Simulation summary

Hf3ZrO8 in P2/m was studied in PBEsol, where its transverse speed of sound in a polycrystal equals 3.479 km/s and its elastic Debye temperature equals 498.0 K.

CrCo2Ni2 in C2/m was studied in MEAM (force field), where its transverse speed of sound in a polycrystal equals 2.903 km/s and its elastic Debye temperature equals 434.8 K.

Zn4Se3SF4 in P1 was studied in PET-MAD-S 1.6+D3(BJ) (machine-learned potential), where its transverse speed of sound in a polycrystal equals 1.639 km/s and its elastic Debye temperature equals 200.2 K.

BaCaPtO3 in C2/m was studied in PBEsol, where its transverse speed of sound in a polycrystal equals 2.584 km/s and its elastic Debye temperature equals 347.8 K.